{"formula": "Sn3PbF8", "sg": "Pm-3m", "xc": "PET-MAD-S 1.6 (machine-learned potential)", "GH [GPa]": 21.78, "aggregate Young's modulus Y (VRH) [GPa]": 59.82, "highest Gamma-point phonon wavenumber of the calculated cell [cm^-1]": 327.9, "νH": 0.373, "longitudinal sound velocity vl (polycrystalline) [km s⁻¹]": 4.250, "transverse sound velocity vt of the polycrystalline aggregate [km s⁻¹]": 1.911}
{"formula": "ordered Sc₀.₈Al₀.₁In₀.₁N", "sg": "P4/m", "xc": "DFT-PBE", "remark": "doubtful: it includes the strain energy of another functional's geometry", "formation energy from the elements [eV per atom]": -1.8}
{"formula": "YSc₂GaAlN₅", "sg": "Cm", "xc": "DFT-PBEsol", "conduction-band effective mass [m_e]": 0.36}
{"formula": "PtNiSi₂", "sg": "Pmn2₁", "xc": "DFT-PBE", "unit-cell edge length a [Å]": 3.514, "unit-cell parameter b [Å]": 5.404, "unit cell dimension c [Å]": 5.849}